NbTaGe [I4/mmm]
functional: HSE12s
C33: 399.1 GPa
C44: 51.03 GPa
ν_H: 0.351

monoclinic HfNi3Si4 [Pm], -4.5% biaxial strain in (010), no Poisson relaxation
functional: DFT-r2SCAN
electronic density of states near the Fermi level (within about 0.2 eV): 0.369 states/eV per atom
elastic strain energy: 76.61 meV per atom
mean in-plane stress (negative in compression): -22.13 GPa

CdAt2 [P63mc]
functional: GAM
CBM effective mass: 0.12 m_0

orthorhombic TaAl2 [Fddd]
functional: DFT-r2SCAN
average volume per atom: 16.5 Å³/atom

tetragonal Ge5MoRh4 [P4/mmm]
functional: DFT-r2SCAN
K_0: 194 GPa

monoclinic C18H16O4S2 [P2_1/c], pressure: 2 GPa
functional: HLE16
remark: doubtful
hole effective mass m_h* harmonically averaged over directions: 4.736 m_0

B20 CoSi
functional: DFT-PBEsol
average volume per atom: 10.5 Å³/atom

cubic Sc5AgS8 [F-43m]
functional: DFT-PBEsol
average volume per atom: 21.4 Å³/atom

Bi2O3 [P31c], -2.4% biaxial strain in the (0001) plane
functional: DFT-r2SCAN
elastic strain energy: 8.559 meV per atom
mean in-plane stress (negative in compression): -3.494 GPa

cubic Fe3As [Pm-3n]
functional: DFT (LDA)
remark: doubtful: it includes the strain energy of another functional's geometry
formation energy from the elements: -0.06 eV atom⁻¹

tetragonal Hf5N4 [I4/m]
functional: mBEEF
remark: doubtful: the k-mesh, or the interpolation on it, may be too coarse
electronic density of states near the Fermi level (within about 0.2 eV): 0.411 states/eV per atom

Rb2CaSe2O8 [R-3m], on the lattice of Rb2PbSe2O8
functional: OFR2
CBM effective mass: 0.51 m_0

AuAgZn2In2 [P3m1]
functional: PET-OMat-S (machine-learned potential)
minimum optical phonon frequency ω_min at the Γ point (imaginary modes negative): 43.78 cm-1

monoclinic PbBiSbTe4 [P2_1/m]
functional: r2SCAN+rVV10
average distance from the Pb site to its 6 nearest neighbors: 3.222 Å

Sc4PtNi2Ga [R-3m]
functional: DFT-PBEsol
formation energy from the elements: -0.72 eV atom⁻¹

monoclinic AuP3O8 [C2/m]
functional: DFT-PBEsol
minimum optical phonon frequency ω_min at the Γ point (imaginary modes negative): -95.44 cm-1
ε_∞ (isotropic average): 2.973
reflectivity at 589 nm: 8.221 %
RI at 589 nm: 1.804
extinction coefficient κ (λ = 589 nm): 0.000
RI at 193 nm: 2.232